Within r2SCAN-D4/SMD//B3LYP-D4, the formation of SiF3(OP(O)(OH)2) and Ti(OH)4 from H3PO4 and Ti(OH)3(OSiF3) in water (undissociated molecules at 1 mol/L in pure water, no explicit solvent) (remark: checked against only a few measurements) is found to have a Gibbs free energy of reaction at 25 °C of 39.7 kJ mol⁻¹.

the formation of P(O)(OH)2(OGeF2(OH)) and SiH3(OH) from H3PO4 and GeF2(OH)(OSiH3) in water (undissociated molecules at 1 mol/L in pure water, no explicit solvent) was studied in PBE0-D3(BJ)/SMD//B3LYP-D4 (remark: checked against only a few measurements), where its Gibbs free energy of reaction at 25 °C equals 15.1 kJ mol⁻¹.

Within LC-ωPBE-D3(BJ)/SMD//B3LYP-D4, the reaction HF + Sc(OH)2(NHScF2(H2O))(H2O) → Sc(OH)2(NH2)(H2O) + ScF3(H2O) in water (undissociated molecules at 1 mol/L in pure water, no explicit solvent) (remark: checked against only a few measurements; the continuum hydrates HF too weakly) is found to have a Gibbs free energy of reaction at 25 °C of -114.2 kJ mol⁻¹.

the process HBr + Zn(OH)(TeH)(H2O)2 → ZnBr(OH)(H2O)2 + TeH2 in the aqueous phase (undissociated molecules at 1 mol/L in pure water, no explicit solvent) was studied in DLPNO-CCSD(T)/CBS//B3LYP-D4 plus ωB97M-V/SMD solvation (remark: checked against only a few measurements), where its Gibbs free energy of reaction at 25 °C equals -47.7 kJ mol⁻¹.